formula  case  method  remark  result
β-Si3N4(0001) with 6.0 OH and 6.0 NH per nm²  methoxo(methyl)bis(methylcyclopentadienyl)hafnium adsorbed, 1.50 nm² cell, gas at 10 Pa  transition-state theory on optB88-vdW//r2SCAN+rVV10  not checked against measurements; the slab has a lower form  log10(θ) at adsorption-desorption equilibrium for the intact molecule, 250 °C, reactions ignored -4.3
clean W(110) surface  MoOF4 adsorbed on a full inhibitor layer of acetic acid (bound by AcOH → C2H3O2* + ½ H2; 7.4 per nm²), 1.48 nm² surface unit cell, gas-phase pressure of 10 Pa  transition-state theory on optB88-vdW//r2SCAN+rVV10  not checked against measurements; each molecule is taken to wait as the bound ion; the adsorbed precursor is ionized, so this holds only at about one per cell; with estimated vibrations  log10(θ) at adsorption-desorption equilibrium for the intact molecule, 400 °C, reactions ignored -2.2